crystal	space group	experiment	functional	remark	result
cubic BaTiO3	Pm-3m	-	r2SCAN	-	hole mass in the heaviest direction 1.96 mₑ; holes' distance to the next band at their edge 0.00 eV; electrons' least distance to the next band, among the states near their edge 0.00 eV; holes' least distance to the next band, among the states near their edge 0.00 eV; distance from the electrons' edge to the other spin's 0.00 eV; distance from the holes' edge to the other spin's 0.00 eV
monoclinic LiCrSnSe4	#10	-	r²SCAN+rVV10	-	hole mass in the heaviest direction 5.27 mₑ; holes' distance to the next band at their edge 0.07 eV; electrons' least distance to the next band, among the states near their edge 0.97 eV; holes' least distance to the next band, among the states near their edge 0.00 eV
orthorhombic tin(II) sulfide	#40	SnS (orthorhombic, Pnma): hole mass = 0.95 m_e (density-of-states)	r2SCAN	-	hole mass in the heaviest direction 0.73 mₑ; holes' distance to the next band at their edge 1.55 eV; electrons' least distance to the next band, among the states near their edge 2.57 eV; holes' least distance to the next band, among the states near their edge 1.14 eV; mean electron mass within the layers in r2SCAN 0.79 mₑ
hexagonal zinc indium selenide	#186	-	a calculation of effective masses (r²SCAN on HSE06+D3's structure, without spin-orbit coupling)	or more	hole mass in the heaviest direction 50 mₑ
SmSI	R-3m	-	r2SCAN	-	hole mass in the heaviest direction 1.23 mₑ; density-of-states mass of the holes 0.90 mₑ; holes' distance to the next band at their edge 0.64 eV; holes' least distance to the next band, among the states near their edge 0.54 eV
trigonal Li6HfTi2N6	#147	-	r2SCAN	-	hole mass in the heaviest direction 6.13 mₑ; holes' distance to the next band at their edge 0.00 eV; electrons' least distance to the next band, among the states near their edge 0.28 eV; holes' least distance to the next band, among the states near their edge 0.00 eV
SbSeBr	Pnma	-	r2SCAN	-	hole mass in the heaviest direction 1.33 mₑ; holes' distance to the next band at their edge 0.47 eV; electrons' least distance to the next band, among the states near their edge 0.00 eV; holes' least distance to the next band, among the states near their edge 0.36 eV; mean mass of the heavier carrier in r2SCAN 0.88 mₑ
rhombohedral MnWN2	#160	-	r2SCAN	-	hole mass in the heaviest direction 1.10 mₑ; holes' distance to the next band at their edge 0.84 eV; electrons' least distance to the next band, among the states near their edge 0.28 eV; holes' least distance to the next band, among the states near their edge 0.77 eV
alpha-SnSe	Pnma	hole mass = 0.15 m_e (orthorhombic, distorted NaCl)	r2SCAN	-	hole mass in the heaviest direction 0.89 mₑ; holes' distance to the next band at their edge 0.42 eV; electrons' least distance to the next band, among the states near their edge 0.61 eV; holes' least distance to the next band, among the states near their edge 0.00 eV; mean mass of the heavier carrier 0.46 mₑ
tetragonal BaMn2Bi2	#139	-	r2SCAN	-	hole mass in the heaviest direction 2.04 mₑ; holes' distance to the next band at their edge 0.28 eV; electrons' least distance to the next band, among the states near their edge 0.00 eV; holes' least distance to the next band, among the states near their edge 0.21 eV
tetragonal InSn2Br4Cl	#140	-	r2SCAN	-	hole mass in the heaviest direction 1.16 mₑ; density-of-states mass of the holes 2.95 mₑ; holes' distance to the next band at their edge 0.24 eV; holes' least distance to the next band, among the states near their edge 0.07 eV; ratio of the heavier carrier's mean mass to the lighter one's 1.39; mean mass of the heavier carrier 1.09 mₑ
tetragonal lutetium orthoarsenate	#88	-	r2SCAN	-	hole mass in the heaviest direction 10.23 mₑ; holes' distance to the next band at their edge 0.00 eV; electrons' least distance to the next band, among the states near their edge 1.97 eV; holes' least distance to the next band, among the states near their edge 0.00 eV; distance from the electrons' edge to the other spin's 0.00 eV; distance from the holes' edge to the other spin's 0.00 eV